{"compound": "In2O3", "space_group": "Pbcn", "system": "+1.2% shear strain between [001] and [010]", "method": "TPSS", "remark": "doubtful", "hole effective mass mh* harmonically averaged over directions [m_0]": 1.963}
{"compound": "MgBeSi2As4", "space_group": "I-4", "system": "-2% biaxial strain in the (001) plane", "method": "HSE", "calculated VBM–CBM gap [eV]": 1.78}
{"compound": "ordered Mg0.5Zn1.5BeTe3", "space_group": "#156", "method": "SevenNet-l3i5 (machine-learned potential)", "C44 [GPa]": 15.99, "VRH Poisson's ratio": 0.306, "longitudinal wave velocity of the polycrystalline aggregate [km/s]": 3.728, "transverse sound velocity vt of the polycrystalline aggregate [km/s]": 1.969, "Debye temperature (elastic) [K]": 215.1}
{"compound": "Pd4SnSb", "space_group": "#99", "method": "DFT-LDA", "volume per atom [Å^3/atom]": 17.0}
{"compound": "IrPTe", "space_group": "Pmn21", "method": "optB88-vdW", "E_f [eV per atom]": -0.35}
{"compound": "Sc6AlSn", "space_group": "P4/mmm", "system": "+1.5% shear strain between [001] and [100]", "method": "GGA-PBEsol", "calculated VBM–CBM gap [eV]": 0.00}
{"compound": "ordered Mg0.125Cd0.75Zn0.125S", "space_group": "#111", "system": "at 4 GPa", "method": "HSE", "relative volume change [%]": -5.575}
{"compound": "V5MnFe4", "space_group": "#123", "method": "GGA-PBEsol", "theoretical density [g/cm3]": 7.753, "average nearest-neighbor distance [Å]": 2.453, "lattice parameter a [Å]": 2.837, "average Mn-site bond length (8 nearest neighbors) [Å]": 2.448}
{"compound": "Ag3CuF8", "space_group": "#166", "method": "r²SCAN", "E_f [eV per atom]": -1.44}
{"compound": "TiRuSi", "space_group": "Pnma", "method": "DFT-LDA", "remark": "doubtful: the average over energy may be far from the value at the Fermi level itself, and can even change the other way", "D(E) averaged from about 0.4 eV below to about 0.4 eV above EF [states/eV per atom]": 0.600}
{"compound": "CdGa2SiAs4", "space_group": "#121", "method": "GGA-PBEsol", "volume per atom [Å^3/atom]": 23.4}
{"compound": "CrGa3", "space_group": "#139", "method": "GGA-PBEsol", "remark": "not the ground state; without LO-TO splitting", "maximum zone-center phonon frequency (no LO-TO splitting) [cm^-1]": 229}
{"compound": "Mg2Sc2Li", "space_group": "#139", "system": "+1% biaxial strain parallel to (100)", "method": "r²SCAN", "elastic strain energy [meV per atom]": 0.839, "mean in-plane normal stress in the tension-positive convention [GPa]": 0.671}
{"compound": "TiSeS4", "space_group": "#10", "system": "-1.2% biaxial strain parallel to (100)", "method": "r²SCAN+D3(BJ)", "calculated lowest direct band-gap energy E_dir [eV]": 0.751}
{"compound": "Cs3K2AuBi2", "space_group": "#166", "method": "PET-OMat-S (machine-learned potential)", "E_f [eV per atom]": -0.43}
{"compound": "Rh7Al", "space_group": "Fm-3m", "method": "N12", "volume per atom [Å^3/atom]": 13.6}